DFT results

Task: estimate the HSE06+D3 result for Cu2TeBr6 (R-3) (uniaxial strain ε = -1.2% along [1-100]) (remark: doubtful: the cell may not be fully relaxed).
Answer: tension-positive uniaxial stress -0.306 GPa

Task: estimate the PBEsol+SOC result for NbReSeTe3 (P3m1) (remark: doubtful: a missing or small moment may come from starting with too little spin, or none).
Answer: net magnetization 0.0 Bohr magnetons per atom

Task: estimate the N12-SX result for antiperovskite La3AlC.
Answer: mean atomic volume 29 A^3/atom

Task: estimate the HSE06 result for Y4SiGe3O14 (Pm).
Answer: calculated bandgap energy 5.9 eV

Q: What does r2SCAN give for Be2Zn2S3Te (Amm2) (at 4 gigapascals)?
A: The frequency of the lowest Γ-point optical mode (negative values denote imaginary frequencies) is 76.10 1/cm, the average ε∞ is 5.882 and the long-wavelength refractive index n∞ averaged over polarisation directions is 2.425.

Q: What does r2SCAN give for Mg6CdO7 (I4/mmm) (in the Mg6ZnO7 lattice)?
A: The average nearest-neighbour interatomic distance is 2.038 angstrom and the mean distance between the cadmium site and the 6 closest atoms is 2.174 angstrom.

Q: What does HISS give for Mg5NbO6 (C2/m) (remark: doubtful: a missing or small moment may come from starting with too little spin, or none)?
A: The electronic DOS in a window of about ±0.4 eV centered on the Fermi energy is 0.200 states/eV per atom.

Task: estimate the r2SCAN result for ScZrRhCu (F-43m) (+0.75% biaxial strain in the (001) plane).
Answer: crystal density 7.266 g/cm3, average nearest-neighbour interatomic distance 2.822 angstrom, minimum first-shell coordination distance d_min of Cu 2.822 angstrom, longest Cu bond length in the first coordination shell 2.822 angstrom and lattice strain perpendicular to the (001) planes -0.905 %

Q: What does SevenNet-l3i5 (machine-learned potential) give for Zr4CuPd3Al4 (P2/m)?
A: The bulk modulus B0 is 130 GPa.

Task: estimate the TASK result for Ag2GaAlO4 (P-3m1) (remark: doubtful).
Answer: direction-averaged hole mass mh (harmonic mean) 2.263 m0

Task: estimate the LAK result for Mo3In (Cmmm) (in the Nb3In lattice).
Answer: electronic DOS in a window of about ±0.2 eV centered on the Fermi energy 0.642 states/eV per atom and average vF 4.769 10⁵ m/s

Q: What does rigid-ion Morse (force field) give for Sr2SnO4 (Cmce) (biaxial ε∥ = -3%, (100) plane) (remark: doubtful)?
A: The frequency of the lowest Γ-point optical mode (negative values denote imaginary frequencies) is 82.27 1/cm.

Task: estimate the HSE06 result for HfTa3C2As2 (P3m1) (remark: doubtful: it includes the strain energy of another functional's geometry).
Answer: ΔHf -0.9 eV atom⁻¹

Task: estimate the r2SCAN result for Ac3LuO6 (Cm).
Answer: transverse sound velocity vt of the polycrystalline aggregate 2.005 km/s and Debye temperature derived from elastic moduli 257.5 K

Task: estimate the BEEF-vdW result for Ge2S3Te (P3m1).
Answer: ΔHf -0.1 eV atom⁻¹

Q: What does HSE06 give for NaMgP (R-3m) (on the lattice of NaMgAs)?
A: The calculated bandgap energy is 2.1 eV.